Simulation summary

formula & space group & functional & result \\
\hline
Li2AgSbS4 & I-4 & DFT-r2SCAN & rms displacement along one axis at 298 K (Li) 0.162 Å; rms displacement along one axis at 298 K (Ag) 0.177 Å; rms displacement along one axis at 298 K (Sb) 0.112 Å; rms displacement along one axis at 298 K (S) 0.133 Å \\
MnSr₆N₅ & P6₃/mcm, no. 193 & DFT-r2SCAN & rms displacement along one axis at 298 K (Sr) 0.097 Å; rms displacement along one axis at 298 K (Mn) 0.077 Å; rms displacement along one axis at 298 K (N) 0.102 Å \\
ilmenite SnMgO₃ & - & DFT-r2SCAN & rms displacement along one axis at 298 K (Mg) 0.072 Å; rms displacement along one axis at 298 K (Sn) 0.056 Å; rms displacement along one axis at 298 K (O) 0.070 Å \\
antifluorite Rb₂O & - & r2SCAN+rVV10 & rms displacement along one axis at 298 K (Rb) 0.145 Å; rms displacement along one axis at 298 K (O) 0.142 Å \\
Y₂O₅C & Cmcm, no. 63 & DFT-r2SCAN & rms displacement along one axis at 298 K (Y) 0.068 Å; rms displacement along one axis at 298 K (C) 0.078 Å; rms displacement along one axis at 298 K (O) 0.091 Å \\
CrCu₃S₄ & P-43m, no. 215 & DFT-r2SCAN & rms displacement along one axis at 298 K (Cu) 0.119 Å; rms displacement along one axis at 298 K (Cr) 0.085 Å; rms displacement along one axis at 298 K (S) 0.100 Å \\
Bi₄Ba₁₀O₃ & I4/mmm, no. 139 & r2SCAN+rVV10 & rms displacement along one axis at 298 K (Ba) 0.124 Å; rms displacement along one axis at 298 K (Bi) 0.112 Å; rms displacement along one axis at 298 K (O) 0.122 Å \\
TcCl₄ & Pbca, no. 61 & r2SCAN+rVV10 & rms displacement along one axis at 298 K (Tc) 0.116 Å; rms displacement along one axis at 298 K (Cl) 0.147 Å \\